Calculated properties

| crystal | space group | functional | m_h* along the lightest direction [m0] | hole effective mass in the heaviest direction [m0] | absolute VBM offset between spin channels [eV] | separation ΔE between the top valence band and the next lower band at the hole band edge [eV] |
|---|---|---|---|---|---|---|
| cubic cesium magnesium hexacyanoferrate(II) (Cs2MgFe(CN)6) | Fm-3m, No. 225 | r2SCAN+rVV10 | 3.11 | 3.11 | 0.00 | 0.00 |
| monoclinic Sm2(CN2)3 | C2/m, No. 12 | r2SCAN+rVV10 | 0.80 | 17.76 | 0.00 | 0.85 |
| tetragonal InAsS4 | I-4, No. 82 | r2SCAN+rVV10 | 0.91 | 1.43 | 0.00 | 0.46 |
| monoclinic NaTlS3 | Cm, No. 8 | r2SCAN+rVV10 | 1.33 | 5.71 | 0.00 | 1.06 |
| trigonal FeSn2(CN)6 | P-3, No. 147 | r2SCAN+rVV10 | 1.89 | 3.68 | 0.00 | 0.55 |